Simulation summary

| crystal | system | theory | remark | lowest-energy charge state with the Fermi level at the Si₀.₅Ge₀.₅ valence band edge [e] | equilibrium charge state with E_F at the conduction band edge of Si₀.₅Ge₀.₅ [e] |
|---|---|---|---|---|---|
| germanium vacancy close to the interface between SiO₂ and Si₀.₅Ge₀.₅(001) strained to the Si lattice constant | 9.0 Å deep in Si₀.₅Ge₀.₅ from interface 2, site coordinated by 2 Ge and 2 Si | TASK | one site in one model; shallow levels aren't counted; a nearby site is lower; a lower state of another sort isn't counted | 0.00 | -2 |
| a Si vacancy with added 2 H near the interface of pseudomorphic Si0.5Ge0.5 on Si(001) | 3.4 Å into the Si from interface 1 | TASK | one site in one model; shallow levels aren't counted | 0.00 | -1 |